Simulation summary

crystal & symmetry & case & method & remark & result \\
\hline
amorphous In-Zn oxide (In:Zn = 1:3) & - & Zn atom (bonded to 4 O at 1.97 to 2.03 Å), defect-free, quenched sample 1 & HSE06 on r2SCAN geometries & such values missed their lab check; a learned potential made the glass; the sign means little, as η is near 1 & ⁶⁷Zn quadrupole coupling constant (C_Q) 15.3 MHz \\
alpha-Al2O3 & R-3c & vacancy of Al, charge 0, spin 3/2, about C3 symmetry, nucleus: Al with 6 O at 1.82 to 1.98 Å, 1.93 Å from the atom with the most spin, mean of 3 alike & hybrid DFT (HSE06) & the ground state is unsure; the isotropic part lacks core polarization & ²⁷Al principal hyperfine constant A$_{ii}$ (smallest in magnitude) -7.26 MHz; aluminum-27 A-tensor principal value ranked second by magnitude -8.64 MHz; largest-magnitude principal value of the ²⁷Al hyperfine tensor -8.81 MHz \\
isolated slab with 5 metal-atom layers built from bulk ferroelectric Pca21 HfO$_2$ in the (111) orientation & - & polar axis ∥ c, biaxial strain ε = +3%, uncapped & LDA on r2SCAN+rVV10 geometries & not checked against measurements; includes the effect of the field from its faces' net charge & slab excess energy over the equally strained bulk, divided by the combined area of both faces 1.636 J m-2; E$_{rel}$ (ref. bulk m-phase, P21/c, at zero strain) 633.9 meV per cation \\
wurtzite AlN & - & oxygen replacing nitrogen, charge 0, spin 1/2, about Cs symmetry, nucleus: N with 4 Al at 1.87 to 1.89 Å, 1.89 Å from the atom with the most spin, mean of 4 alike & r2SCAN on HSE06 geometries & this charge is never the stable one & e²Qq/h (¹⁴N) -0.20 MHz; site spin magnetisation (Voronoi-cell integration) 0.053 electrons \\